Task: estimate the HSE06 hybrid DFT result for AuU(PO4)2 (space group No. 12).
Answer: calculated smallest direct band-gap energy E_g,dir 2.53 eV

Task: estimate the r2SCAN meta-GGA result for LaCo2PN (space group Cmcm).
Answer: 3p-projected electron count per P site in the occupied bands 3.7, occupied P 3p band center relative to the Fermi level -4.66 eV, 2p-projected electron count per N site in the occupied bands 4.0 and occupied N 2p band center relative to the Fermi level -3.66 eV

Task: estimate the r2SCAN meta-GGA result for YFe4Sb12 (space group No. 204).
Answer: Y 4d partial density of states at the Fermi level per eV per Y atom 0.36, Fe 3d partial density of states at the Fermi level per eV per Fe atom 0.43, Sb 5s partial density of states at the Fermi level per eV per Sb atom 0.016 and Sb 5p partial density of states at the Fermi level per eV per Sb atom 0.10

Q: What does r2SCAN meta-GGA give for Nb5Ir4Pt (space group No. 123)?
A: The interband contribution to ε_2 at 3 eV is 24 and the interband contribution to ε_2 at 5 eV is 14.

Task: estimate the r2SCAN+rVV10 result for the 99Ru Mössbauer spectrum of RuC4O4F6 (space group No. 2).
Answer: δ(Ru) relative to metallic Ru -0.57 mm/s, Ru quadrupole interaction eQV_zz 1.20 mm/s, EFG tensor eigenvalue V_zz for Ru 15.5 ×10²¹ V/m² and Ru-site field-gradient asymmetry parameter 0.33

Q: What does r2SCAN meta-GGA give for Sc6MgIr5 (space group No. 71)?
A: The ω_p is 2.94 eV, the Fermi velocity v_F (rms) is 3.94 ×10⁵ m/s, the ρλ is 25.0 ×10⁻¹⁶ Ω m², the min. plasma freq. is 2.74 eV, the largest principal value of ω_p is 3.14 eV and the product of resistivity and electron mean free path along the most favourable axis is 21.4 ×10⁻¹⁶ Ω m².

Q: What does r2SCAN+rVV10 give for CaPbSe2 (space group No. 123)?
A: The m_e* (∥ ab) is 0.12 m0 and the effective electron mass in the c direction is 0.66 m0.

Q: What does r2SCAN meta-GGA give for CsIO3 (space group R3m)?
A: The average atomic basin volume of cesium from Bader analysis is 34.3 Å³, the average atomic basin volume of iodine from Bader analysis is 17.1 Å³ and the average atomic basin volume of oxygen from Bader analysis is 17.3 Å³.

Q: What does r2SCAN meta-GGA give for HfTiB3 (space group No. 63)?
A: The ω_p is 4.14 eV, the Fermi velocity v_F (rms) is 5.32 ×10⁵ m/s, the ρλ is 15.7 ×10⁻¹⁶ Ω m², the min. plasma freq. is 3.58 eV, the largest principal value of ω_p is 4.90 eV and the product of resistivity and electron mean free path along the most favourable axis is 10.7 ×10⁻¹⁶ Ω m².

Q: What does r2SCAN meta-GGA give for Y2Mg3Zn2 (space group No. 12)?
A: The interband contribution to ε_2 at 0.5 eV is 129, the interband contribution to ε_2 at 0.75 eV is 61, the interband contribution to ε_2 at 1 eV is 34, the interband contribution to ε_2 at 1.25 eV is 19, the interband contribution to ε_2 at 1.5 eV is 14 and the interband contribution to ε_2 at 2 eV is 12.

Q: What does r2SCAN meta-GGA give for Ca2NiSn3 (space group No. 69)?
A: The d_NN(Ni–Sn) is 2.44 Å and the d_NN(Ca–Sn) is 3.37 Å.

Q: What does r2SCAN meta-GGA give for BaNb3S6 (space group No. 193)?
A: The optical absorption per unit volume of a small spherical particle in water between 400 and 700 nm is 7.4 μm²/μm³ and the optical absorption per unit volume of a small spherical particle in water between 700 and 1350 nm is 0.34 μm²/μm³.